Calculations on the reaction MoCp2* → Mo(Cp)* + (Cp)* on Mo/N-terminated β-Mo2N(001) with harmonic transition-state theory on rev-vdW-DF2 (remark: this method missed its lab check on barriers) yield a log10 of the forward rate constant in s⁻¹ at 200 °C of 9.0, a log10 of the forward rate constant in s⁻¹ at 300 °C of 9.9, a log10 of the forward rate constant in s⁻¹ at 400 °C of 10.6 and a log10 of the reverse rate constant in s⁻¹ at 300 °C, per site at unit coverages of 9.5.
Calculations on the surface reaction CpAl(N(CH3)2)2(ads) → Al(N(CH3)2)2(ads) + Cp(ads) on Al/Ir-terminated IrAl(110) with harmonic transition-state theory on r²SCAN+rVV10//rev-vdW-DF2 (remark: the same calculation in rev-vdW-DF2 missed its lab check on barriers; the barrier may be too low, as DFT didn't follow the whole path) yield a log10 of the forward rate constant in s⁻¹ at 200 °C of 7.0, a log10 of the forward rate constant in s⁻¹ at 300 °C of 8.2, a log10 of the forward rate constant in s⁻¹ at 400 °C of 9.0, a log10 of the reverse rate constant in s⁻¹ at 300 °C, per site at unit coverages of 6.3 and a log10 of the reaction probability per gas-surface collision at 300 °C of 0.0.